DFT results

compound, space group, system, theory, calculated largest energy gap near the Fermi level [eV], calculated occupied-unoccupied gap [eV]
Si7C2Ge5, C2, -, PBEsol+D3(BJ), 0.417, 0.417
PbCaSr2Se4, P2/m, -, HSE06, 2.913, 2.913
ZnCu2SiS3Se, Cm, "Ag-on-Cu substitution (AgCu), 1 in 8", HSE06, 2.254, 2.254
Al9InSb10, P1, "neutral In-on-Al antisite defect (InAl) (site 4 of 9), 40-atom cell", LDA, 0.965, 0.965